When AgSeO4 (space group C2/c) is calculated with r2SCAN shifted to the HSE06 gap, the refractive index at long wavelengths is 1.95, the electronic permittivity is 3.81, the refractive index at 589 nm is 2.07, the birefringence at long wavelengths is 0.252, the birefringence at 589 nm is 0.312 and the onset of direct absorption at 1 per μm is 3.01 eV. When ZnMoPoO$_6$ (space group P2$_1$2$_1$2) is calculated with r2SCAN+rVV10 shifted to the HSE06 gap, the refractive index at long wavelengths is 2.21, the electronic permittivity is 4.89, the refractive index at 589 nm is 2.28, the birefringence at long wavelengths is 0.137, the birefringence at 589 nm is 0.158 and the Abbe number is 24.